Simulation summary

Crystal  Case  Method  Remark  log_10 K (25 °C)
the aqueous equilibrium [Sb(OH)4]⁻ + H3PO4 ⇌ [Sb(HPO4)(OH)2(H2O)]⁻ + H2O  ligand, in any protonation state: phosphate  r²SCAN-D4/SMD//B3LYP-D4 with 12 explicit outer waters  not checked against measurements, and ωB97M-V/SMD's mean absolute error on binding constants is 1.8 log units  8.2
aqueous equilibrium [Hf(OH)2(H2O)6]²⁺ + NO3⁻ + H⁺ ⇌ [Hf(NO3)(OH)(H2O)5]²⁺ + 2 H2O  ligand, in any protonation state: nitrate  PBE0-D3(BJ)/SMD//B3LYP-D4 with 12 explicit outer waters  not checked against measurements, and ωB97M-V/SMD's mean absolute error on binding constants is 1.8 log units  3.8
aqueous ligand substitution [B(OH)3] + H2O2 → [B(HO2)(OH)2] + H2O  ligand, in any protonation state: peroxide  PBE0-D3(BJ)/SMD//B3LYP-D4 with no outer waters  not checked against measurements, and ωB97M-V/SMD's mean absolute error on binding constants is 8.1 log units  -2.5
the aqueous equilibrium [TaO(OH)3(H2O)2] + H2PO2⁻ + H⁺ ⇌ [Ta(H2PO2)(OH)4(H2O)] + H2O  ligand, in any protonation state: hypophosphite  ωB97M-V/C-PCM//B3LYP-D4 with no outer waters and a literature proton hydration energy  not checked against measurements, and ωB97M-V/SMD's mean absolute error on binding constants is 8.1 log units  14.4